Computed values

TiI2O7 (Cmc21), N substituting for O (site 1 of 4), 1 in 28 / DD-RSH-CAM / computed HOMO-LUMO gap: 2.389 eV / total spin magnetic moment of the cell: 1 μB / largest local magnetic moment (spin contribution): 0.700 μB
scheelite-type BaMoO4 (I41/a), In substituting for Mo, 1 in 4 / HSE06 hybrid DFT (remark: doubtful: the cell's symmetry or starting geometry may have kept it from a lower structure) / computed HOMO-LUMO gap: 0.231 eV